Q: What does optB88-vdW//rev-vdW-DF2 give for SiCl3OH* → SiCl3* + OH* on the Si-terminated (10-11) surface of hexagonal MoSi2 (remark: the same calculation in rev-vdW-DF2 missed its lab check)?
A: The barrier height from the adsorbed reactant to the transition state is 0.70 eV and the ETS − E(gas-phase reactant) is 0.05 eV.

Task: estimate the LC-ωPBE-D3(BJ)/SMD//B3LYP-D4 result for the aqueous cleavage of the Ge-Si bond of GeH-Si at a corner of a ten-atom cage cut from silicon and capped with H, as on a (111) face, with Si elsewhere (a cluster model of SiGe) by water (alt. to lowest path found, direct mechanism with no adduct intermediate, pure H₂O, 3 additional explicit H₂O) (remark: this method missed its lab check; ωB97M-V's barriers for Ge and SiGe are far above those from measured etch rates).
Answer: ΔG‡ at 25 °C (maximum rise in G from the reactants or any prior minimum) 215.4 kJ mol⁻¹

Q: What does r2SCAN+rVV10 give for rock salt AlN with Mg on 25% of the cation sites and Mo on 8.33% of the cation sites (stress-free, one quasi-random Al32Mg12Mo4N48 cell)?
A: The crystal volume per cation-sublattice site is 17.71 Å³.

Q: What does harmonic transition-state theory on r2SCAN+rVV10//rev-vdW-DF2 give for cleavage of adsorbed cyclo[CH(SiH)CHCHCHCH] into adsorbed cyclopentadienyl and adsorbed SiH on the Si-terminated CoSi2(111) surface (remark: the same calculation in rev-vdW-DF2 missed its lab check on barriers; the barrier may be too low, as DFT didn't follow the whole path)?
A: The lg(k_fwd/s⁻¹) at 200 °C is 3.4, the lg(k_fwd/s⁻¹) at 300 °C is 4.9, the lg(k_fwd/s⁻¹) at 400 °C is 5.9 and the 300 °C reverse rate constant per site at unit coverages, log10(k/s⁻¹) is 2.3.